First-principles data

1. Ta2MoPt [P4/mmm]: HSEsol theoretical VBM–CBM gap 0.00 eV
2. BaAuO2 [R-3m, rhombohedral]: GGA-PBEsol average DOS within approximately ±0.2 eV of the Fermi level 1.444 states/eV per atom, avg. Fermi velocity vF 1.615 10⁵ m/s, Hill shear modulus 11.63 GPa, Young's modulus (Voigt–Reuss–Hill average) 32.32 GPa, elastic stiffness constant C11 62.85 GPa, elastic stiffness constant C12 31.91 GPa